## Al(CH₃)I₂ on the (101) face of Al/Cu-terminated θ-CuAl₂
detailed balance with unit sticking on rev-vdW-DF2 results
remark: this method missed its lab check on binding energies; some starts fell apart, so it may be short-lived
log10 of the desorption rate constant in s⁻¹ (200 °C): 0.2
log10 of the desorption rate constant in s⁻¹ (300 °C): 3.1
log10 of the desorption rate constant in s⁻¹ (400 °C): 5.2